{"formula": "CrInNa2S4", "sg": "P2/m, No. 10", "xc": "r²SCAN", "electron density of states mass [m_e]": 2.0, "effective density of conduction states at 300 K [per cm³]": 7e+19, "distance to the next conduction band of its spin [eV]": 0.31, "hole mass [m_e]": 1.2, "hole density of states mass [m_e]": 3.0, "effective density of valence states at 300 K [per cm³]": 1.3e+20}
{"formula": "CdCl6KMn", "sg": "C2/c, No. 15", "xc": "r2SCAN+U+rVV10", "electron density of states mass [m_e]": 8.5, "effective density of conduction states at 300 K [per cm³]": 6.2e+20, "distance to the next conduction band of its spin [eV]": 0.00, "distance to the conduction bottom of the other spin [eV]": 2.55, "hole mass [m_e]": 7.7, "hole density of states mass [m_e]": 4.7}
{"formula": "Br8CaGa2", "sg": "C2/m, No. 12", "xc": "r2SCAN+rVV10", "electron density of states mass [m_e]": 0.52, "effective density of conduction states at 300 K [per cm³]": 9.4e+18, "distance to the next conduction band [eV]": 0.61, "hole mass [m_e]": 3.9, "hole density of states mass [m_e]": 6.2, "effective density of valence states at 300 K [per cm³]": 3.8e+20}
{"formula": "CaMgP4Si2", "sg": "I-4, No. 82", "xc": "r²SCAN", "electron density of states mass [m_e]": 0.78, "effective density of conduction states at 300 K [per cm³]": 1.7e+19, "distance to the next conduction band [eV]": 0.16, "hole mass [m_e]": 0.61, "hole density of states mass [m_e]": 0.68, "effective density of valence states at 300 K [per cm³]": 1.4e+19}